First-principles data

## Pt2NiRu [P4/mmm, No. 123]
RPBE results
ΔH_f: 0.11 eV per atom